Simulation summary

According to DFT-PBEsol, the CdAlSbSe (11-20) surface in No. 160 (film thickness 19.5 Å) has a surface energy of 0.5 J/m2.
According to PBEsol+SOC, the KGdS2 (11-20) surface in No. 166 (film thickness 4.0 Å) has an ionization energy of 5.1 eV.
According to DFT-r2SCAN, In3AlGa2P6 in No. 8 has a mean distance from Ga to its 4 nearest neighbours of 2.390 Å and a mean distance from Al to its 4 nearest neighbours of 2.400 Å.
According to r2SCAN+rVV10, Ga incorporated on the Zn sublattice (Ga_Zn) in YSc2Zn in No. 123 (substituted fraction x = 1/8) has a density of states within about 0.4 eV of the Fermi level of 1.124 states/eV per atom.
At the DFT-PBEsol level, PbHg4Se5 in No. 44 shows a calculated smallest direct gap of 0.675 eV.
At the DFT-HSE06 level, Ir incorporated on the Si sublattice (Ir_Si) in yttrium disilicide (YSi2) in No. 191 (substituted fraction x = 1/24) shows a density of states within about 0.4 eV of the Fermi level of 0.399 states/eV per atom.
At the MVS level, LaCoSi3 in No. 107 shows a density of states within about 0.2 eV of the Fermi level of 0.356 states/eV per atom.
According to DFT-r2SCAN, Bi incorporated on the Sn sublattice (Bi_Sn) (next to 3 Ni and 3 Pd) in PdAuNiSn2 in No. 156 (substituted fraction x = 1/12) has a lattice constant a of 4.419 Å, a lattice constant c of 10.90 Å, a mean distance from the doped site to its 6 nearest neighbours of 2.732 Å and a change in volume per atom of 1.208 %.